DFT results

Formula, Space group, Method, Result, measured
Cs2WS4, Cmc21, r²SCAN+rVV10, E_form -1.18 eV atom⁻¹, -
CoRbO2, Cmcm, r²SCAN+rVV10, cell volume per atom 18.9 Å^3/atom, -
GdTlTe2, R-3m, r2SCAN meta-GGA, cell volume per atom 35.5 Å^3/atom, -
SrH2, Fm-3m, r2SCAN meta-GGA, high-frequency dielectric constant ε∞ (r2SCAN) 3.39, -
PtAs2, Pa-3, DFT (PBE), ρ_calc 10.31 g/cm3; formation energy ΔEcp relative to the most competing phases -351 meV atom⁻¹; cohesive energy (E_coh) 4.34 eV atom⁻¹, density 10.6 g/cm³ (sperrylite)
ZrH2Si2O5, C2, HSE06 hybrid DFT, theoretical bandgap 6.87 eV, -
NiCr2O4, I41/amd, r²SCAN+U, E_form -1.98 eV atom⁻¹, NiCr2O4 (phase not stated): formation enthalpy -342 kcal/mol (298 K)
Rb2GeO3, Cmc21, r²SCAN+U, theoretical minimum direct energy gap 3.65 eV, -
Rb2KNiF6, I4/mmm, r²SCAN+U, ρ_calc 3.83 g/cm3; formation energy ΔEcp relative to the most competing phases -6 meV atom⁻¹, -
NiPd3S4, P42/m, r2SCAN meta-GGA, cell volume per atom 16.7 Å^3/atom, -
monoclinic double perovskite NiSr2TeO6, -, r²SCAN+U, E_form -2.23 eV atom⁻¹, -
OsMoWTi, F-43m, r2SCAN meta-GGA, E_form -0.34 eV atom⁻¹, -
Al2Bi3Te3I2Br7, Cm, r²SCAN+D4, theoretical electronic band gap of an unsupported layer 0.76 eV, -
MgPbSiTe4, I-4, HSE06 hybrid DFT, theoretical bandgap 1.33 eV, -
Zn5K3Cs2As5, P-6m2, HSE06 hybrid DFT, theoretical minimum direct energy gap 1.17 eV, -
α-Sm, R-3m, optB86b-vdW, E_form 0.00 eV atom⁻¹, -